Crystal & Method & Remark & Upper bound on log10(k∞/s⁻¹) at 200 °C & Upper bound on log10(k∞/s⁻¹) at 300 °C & Upper bound on log10(k∞/s⁻¹) at 400 °C \\
\hline
gas-phase reaction [ZnMeI]2 → 2 ZnMeI & a collision-limit estimate on CCSD(T)//PBE0-D3(BJ) & not checked against measurements & 10.1 & 11.2 & 12.0 \\
gas-phase reaction AlH2(NH2) → AlH(NH2) + H & a collision-limit estimate on ωB97M(2)//PBE0-D3(BJ) & not checked against measurements & -22.9 & -16.0 & -11.1 \\
gas-phase reaction InEt → In + Et & a collision-limit estimate on ωB97M-V//PBE0-D3(BJ) & not checked against measurements; spin-orbit coupling is treated only roughly & -4.5 & -0.9 & 1.7 \\
gas-phase reaction [Ga(OiPr)]2 → 2 Ga(OiPr) & a collision-limit estimate on PBE0-D3(BJ) & not checked against measurements & 6.8 & 9.1 & 10.7 \\
gas-phase reaction BMe2(SiH3) → BMe2 + SiH3 & a collision-limit estimate on CCSD(T)//PBE0-D3(BJ) & not checked against measurements & -20.6 & -13.9 & -9.2 \\
gas-phase reaction NbCl5(NMe3) → NbCl5 + NMe3 & a collision-limit estimate on ωB97M-V//PBE0-D3(BJ) & not checked against measurements & 9.1 & 10.8 & 12.0 \\
gas-phase reaction CuCp(PEt3) → CuCp + PEt3 & a collision-limit estimate on PBE0-D3(BJ) & not checked against measurements & -7.9 & -3.3 & -0.1 \\
gas-phase reaction [YI3]2 → 2 YI3 & a collision-limit estimate on r2SCAN-D4//PBE0-D3(BJ) & not checked against measurements & -1.7 & 1.9 & 4.5 \\